Computed values

Task: estimate the r2SCAN result for ordered In0.25Ga0.75P (P3m1) (on the lattice of InGa3As4).
Answer: mean nearest-neighbour (NN) spacing 2.482 angstrom and average of the 4 shortest interatomic distances from the P site 2.506 angstrom

Task: estimate the r2SCAN result for ordered Sn0.5Si0.5O2 (Pmma) (on the lattice of GeSiO4).
Answer: mean nearest-neighbour (NN) spacing 1.618 angstrom and average of the 4 shortest interatomic distances from the Sn site 1.796 angstrom

Q: What does PBEsol give for MgNbO6Ta (P-421m) (+3% biaxial strain in the (100) plane, other dimensions held)?
A: The mean nearest-neighbour (NN) spacing is 2.014 angstrom, the shortest Mg nearest-neighbour distance is 2.137 angstrom and the longest Mg bond length in the first coordination shell is 2.197 angstrom.

Q: What does LDA give for ordered In0.75Ga0.25As (P-43m) (on the lattice of In3GaSb4)?
A: The mean nearest-neighbour (NN) spacing is 2.708 angstrom and the average of the 4 shortest interatomic distances from the As site is 2.756 angstrom.

Q: What does PBE give for AsGa3In3P5 (P3m1) (+3% shear strain between [1-100] and [0001])?
A: The mean nearest-neighbour (NN) spacing is 2.459 angstrom, the shortest In nearest-neighbour distance is 2.528 angstrom and the longest In bond length in the first coordination shell is 2.649 angstrom.

Task: estimate the PBE result for ordered In0.25Ga0.75As0.5Sb0.5 (Cmm2) (+2% biaxial strain in the (001) plane, other dimensions held).
Answer: mean nearest-neighbour (NN) spacing 2.632 angstrom, shortest In nearest-neighbour distance 2.710 angstrom and longest In bond length in the first coordination shell 2.823 angstrom

Task: estimate the PBE result for hafnium oxide (P42/nmc) (+2% biaxial strain in the (001) plane, other dimensions held).
Answer: mean nearest-neighbour (NN) spacing 2.092 angstrom, shortest O nearest-neighbour distance 2.092 angstrom and longest O bond length in the first coordination shell 2.092 angstrom

Q: What does PBE+D3(BJ) give for ordered W0.5Mo0.5PBr (P-6m2) (on the lattice of WMoP2Cl2)?
A: The mean nearest-neighbour (NN) spacing is 2.542 angstrom and the average of the 3 shortest interatomic distances from the Br site is 2.634 angstrom.

Q: What does PBEsol give for GeHgLi2O4 (C2221) (+3% uniaxial strain along [010], other dimensions held)?
A: The mean nearest-neighbour (NN) spacing is 1.882 angstrom, the shortest Hg nearest-neighbour distance is 2.218 angstrom and the longest Hg bond length in the first coordination shell is 2.299 angstrom.

Task: estimate the PBE result for AgAl2Ni (R3m) (+3% biaxial strain in the (0001) plane, other dimensions held).
Answer: mean nearest-neighbour (NN) spacing 2.623 angstrom, shortest Ni nearest-neighbour distance 2.444 angstrom and longest Ni bond length in the first coordination shell 2.444 angstrom

Task: estimate the rev-vdW-DF2 result for IPbSbSr (R3m) (on the lattice of SrPbAsI).
Answer: mean nearest-neighbour (NN) spacing 3.119 angstrom and average of the 6 shortest interatomic distances from the Sb site 3.102 angstrom

Task: estimate the PBE result for Mg3Cd3SeTe5 (P3m1) (+3% shear strain between [11-20] and [1-100]).
Answer: mean nearest-neighbour (NN) spacing 2.787 angstrom, shortest Cd nearest-neighbour distance 2.691 angstrom and longest Cd bond length in the first coordination shell 2.868 angstrom